| Formula | Symmetry | Theory | R at λ = 450 nm [%] | R at λ = 550 nm [%] | R at λ = 633 nm [%] | R at λ = 650 nm [%] |
|---|---|---|---|---|---|---|
| Sr2Mg12Al7 | P-3 | DFT (r2SCAN) | 78 | 76 | 74 | 74 |
| intermetallic Pt<sub>3</sub>Cu<sub>5</sub> | #12 | DFT (r2SCAN) | 57 | 61 | 64 | 64 |
| iridium silicide (Ir<sub>3</sub>Si<sub>2</sub>) | #164 | DFT (r2SCAN) | 46 | 45 | 43 | 43 |
| intermetallic CuAgZnGa | #216 | DFT (r2SCAN) | 69 | 69 | 69 | 69 |
| intermetallic Sc<sub>4</sub>Ru<sub>2</sub>CuIn | #166 | DFT (r2SCAN) | 44 | 46 | 41 | 41 |
| IrPt2Cu | Cmmm | DFT (r2SCAN) | 65 | 71 | 74 | 75 |
| Sc3SnCN | P-3m1 | DFT (r2SCAN) | 40 | 47 | 51 | 52 |
| zirconium boride (ZrB) | #62 | DFT (r2SCAN) | 42 | 42 | 43 | 44 |
| Hg<sub>2</sub>TeSe | #122 | r2SCAN+rVV10 | 32 | 37 | 39 | 38 |
| magnesium nickel hydride (Mg<sub>2</sub>Ni<sub>2</sub>H<sub>5</sub>) | #123 | DFT (r2SCAN) | 40 | 50 | 45 | 46 |
| intermetallic Zr<sub>2</sub>CuGa<sub>3</sub> | #8 | DFT (r2SCAN) | 49 | 47 | 49 | 49 |
| Ba2AuIn7 | P-4m2 | DFT (r2SCAN) | 60 | 58 | 59 | 60 |